Computed values

CuAu-I ordered InGaAs2 (P-4m2), complex of an arsenic-site vacancy and a beryllium atom occupying a gallium lattice site, In and Ga in alternate (001) planes (the real alloy is mostly random), charge +2, atom: In with 3 As at 2.57 to 2.58 Å, 3.1 Å from the defect by r2SCAN → QTAIM atomic charge of In in the ground state 0.66 e, In Bader charge variation ΔQ with respect to the perfect lattice -0.05 e
bare CoSi2(111) slab whose topmost trilayer is Si–Co–Si, In atom (in CH3In; bonded to C, and to 3 Si and 3 Co of the surface) of reacted InMe3 (split into CH3In (on Co and Si), CH3 (on Co and Si) and CH3 (on Si)), areal coverage of 0.91 per square nanometer by r²SCAN on r²SCAN+rVV10 geometries (remark: other products may be lower) → Q_Bader of In (ground state) 0.81 e, Bader charge on In in the core-hole state, including the charge of the hole 0.78 e, increase in the adsorbate's Bader electron population with the core hole (an overestimate of the charge transfer) 1.04
zincblende indium phosphide, complex of a phosphorus-on-indium antisite and a beryllium atom occupying an indium lattice site, defect charge of +1 by r2SCAN → average Bader charge of 2 In atoms 3.5 Å from the defect center 0.82 e, Bader atomic charge at a single P site (distance to defect centre: 4.0 Å) -1.05 e, Bader atomic charge at a single P site (distance to defect centre: 4.1 Å) -0.56 e, average Bader charge of 2 In atoms 5.4 Å from the defect center 0.82 e, average Bader charge of 2 In atoms 5.5 Å from the defect center 0.82 e, Bader atomic charge at a single In site (distance to defect centre: 6.1 Å) 0.83 e
HfN (Fm-3m), In migration by the interstitial mechanism by r2SCAN → Bader atomic charge of indium in the transition-state configuration 0.42 e, m_In at the TS 0 μB, V_rel (saddle point) 33.4 Å3, shortest In–N separation in the transition-state geometry 2.10 Å, shortest In–Hf separation in the transition-state geometry 2.37 Å
In_Zr in a-Ni50Zr50, avg. over sites by r2SCAN (remark: a learned potential made the glass) → net Bader charge of In -0.28 e, Bader atomic volume of In 20.6 Å3, atomic magnetic moment of In 0 μB, nearest-neighbor distance of In 2.60 Å
platinum dialuminide (Fm-3m), indium atom occupying an aluminum lattice site by r2SCAN → In Bader charge 0.57 e, In magnetic moment 0 μB, Ω_rel 7.3 Å3, shortest In-Pt interatomic distance 2.67 Å, shortest In-Al interatomic distance 2.98 Å
In interstitial in a-Ir45Ta55, seeded in the largest open-volume sites and relaxed, site-averaged by r2SCAN (remark: a learned potential made the glass) → Bader charge of In at the transition state of the easiest hop 0.16 e, atomic volume of In from Bader analysis, saddle point of the easiest hop 16.9 Å3, magnetic moment on In at the transition state for the lowest-energy-barrier hop 0 μB, closest-atom distance from In at the transition state of the lowest-barrier diffusion hop 2.60 Å
Ta4N5 (I4/m), interstitial indium (In_i) diffusion by r2SCAN → Bader atomic charge of indium in the transition-state configuration 1.74 e, m_In at the TS 0 μB, V_rel (saddle point) 18.5 Å3, shortest In–N separation in the transition-state geometry 2.20 Å
In interstitial in a-Pd80Si20, seeded in the largest open-volume sites and relaxed, site-averaged by r2SCAN (remark: a learned potential made the glass) → Bader charge of In at rest 0.81 e, Bader volume of In at rest 14.5 Å3, on-site magnetic moment of indium in its relaxed configuration 0 μB, nearest-neighbour distance from In at its equilibrium position 2.59 Å
In on Mo's site in amorphous Mo2C, mean over sites by r2SCAN (remark: a learned potential made the glass) → net Bader charge of In 0.21 e, Bader atomic volume of In 15.9 Å3, atomic magnetic moment of In 0 μB, nearest-neighbor distance of In 2.42 Å